formula & space group & system & method & average volume per atom [Å³ per atom] \\
\hline
MgSnSSe & C2/m & - & GAM & 25 \\
ordered GaSe$_{0.75}$S$_{1.25}$ & P1 & -1.2% biaxial strain in the (001) plane & PET-OMat-S (machine-learned potential) & 26 \\
Mg$_{2}$CuAu$_{4}$ & I4/mmm & - & HSE06 & 18 \\
Sn2GeSi7 & Imm2 & - & PBEsol & 23 \\
LiRuF$_{6}$ & P312 & - & SevenNet-l3i5+D3(BJ) (machine-learned potential) & 12 \\
ordered Sn$_{0.25}$Ge$_{0.75}$ & P$\bar{4}$m2 & +1% biaxial strain in the (001) plane & r2SCAN & 26 \\
Mg$_{4}$Pd$_{3}$AuAl$_{2}$ & C2 & - & MACE-MPA-0 (machine-learned potential) & 18 \\
Ca$_{2}$MgB$_{2}$O$_{6}$ & C2/m & - & PBEsol & 10 \\